1. monoclinic FePt3Ga(1 0 0) slab (C2/c, #15), 8.7 Å slab: r2SCAN+rVV10 surface energy σ 1.9 J m⁻²
2. tetragonal SrCo2Ga2(1 0 0) slab (I4/mmm, #139), 4.1 Å slab: HSE06 hybrid DFT (remark: doubtful: it includes the strain energy of another functional's geometry) surface energy σ 0.5 J m⁻²
3. Sc3Cu4Si2 (P-62m), (10-10) surface, 16.4 Å film: vdW-DF2 (remark: doubtful: it includes the strain energy of another functional's geometry) surface energy σ 1.4 J m⁻²
4. Sc4PdNi2Zn (R-3m), (10-10) surface, 5.2 Å film: PET-OMat-S (machine-learned potential) surface energy σ 1.3 J m⁻²
5. orthorhombic IrIn2O6(0 0 1) slab (Pnnm, #58), 13.1 Å slab: HSE06 hybrid DFT (remark: doubtful: it includes the strain energy of another functional's geometry) surface energy σ 1.4 J m⁻²
6. hexagonal LaH3O3(0001) slab, 5.7 Å slab: PET-OMat-S (machine-learned potential) surface energy σ 0.5 J m⁻²
7. trigonal SrPtPoO6(11-20) slab (P312, #149), 10.8 Å slab: DFT (PBEsol) (remark: doubtful: the cell isn't fully relaxed) surface energy σ 1.3 J m⁻²
8. cubic NbW(1 1 1) slab (Fd-3m, #227), 7.4 Å slab: PBEsol+SOC surface energy σ 3.3 J m⁻²
9. hexagonal Sc3CoIn(10-10) slab (P6_3/mmc, #194), 17.7 Å slab: r2SCAN+rVV10 (remark: doubtful: it includes the strain energy of another functional's geometry) surface energy σ 1.1 J m⁻²
10. orthorhombic BaMgO2(0 1 0) slab (Pnma, #62), 8.7 Å slab: MACE-MPA-0 (machine-learned potential) surface energy σ 1.0 J m⁻²
11. trigonal Ca3N2(10-11) slab (P-3m1, #164), 14.8 Å slab: WC (remark: doubtful: it includes the strain energy of another functional's geometry) surface energy σ 0.7 J m⁻²
12. cubic Mn3Co(1 1 0) slab (Fm-3m, #225), 7.9 Å slab: r2SCAN+rVV10 (remark: doubtful: it includes the strain energy of another functional's geometry) surface energy σ 2.1 J m⁻²
13. MgLaIrGe2 (I-4m2), (100) surface, 8.3 Å film: SevenNet-0 (machine-learned potential) surface energy σ 0.8 J m⁻²
14. tetragonal PdAuAl4(1 0 1) slab (P4/mmm, #123), 6.9 Å slab: TM (remark: doubtful: it includes the strain energy of another functional's geometry) surface energy σ 1.4 J m⁻²
15. orthorhombic MoRuAl4(0 1 0) slab (Cmmm, #65), 12.7 Å slab: DFT (PBEsol) surface energy σ 1.2 J m⁻²
16. orthorhombic Ag4Cu(1 0 0) slab (Cmcm, #63), 4.0 Å slab: DFT-LDA (remark: doubtful: it includes the strain energy of another functional's geometry) surface energy σ 1.6 J m⁻²
17. tetragonal SrMg2PtGe(1 0 0) slab (I4mm, #107), 8.8 Å slab: DFT (PBEsol) surface energy σ 1.0 J m⁻²
18. hexagonal LaPdSi(11-20) slab (P6_3/mmc, #194), 6.3 Å slab: r2SCAN+rVV10+SOC surface energy σ 1.5 J m⁻²
19. hexagonal ZrAgAl(10-10) slab (P-62m, #189), 5.9 Å slab: PET-OMAD-S (machine-learned potential) surface energy σ 1.9 J m⁻²
20. orthorhombic SrMgZn2F8(1 0 0) slab (Cmmm, #65), 10.1 Å slab: WC (remark: doubtful: it includes the strain energy of another functional's geometry) surface energy σ 0.6 J m⁻²
21. orthorhombic TiIn2(0 1 0) slab (Cmmm, #65), 13.1 Å slab: MACE-MPA-0 (machine-learned potential) surface energy σ 1.0 J m⁻²
22. monoclinic Ca3Au9Sn2(0 0 1) slab (C2/m, #12), 13.4 Å slab: r2SCAN+SOC (remark: doubtful: it includes the strain energy of another functional's geometry) surface energy σ 0.9 J m⁻²
23. tetragonal LaNiCuSi2(1 0 0) slab (P4/nmm, #129), 6.1 Å slab: DFT (PBEsol) surface energy σ 1.6 J m⁻²
24. trigonal Ag4CuIn(11-20) slab (P3m1, #156), 4.4 Å slab: HSE12 (remark: doubtful: it includes the strain energy of another functional's geometry) surface energy σ 0.8 J m⁻²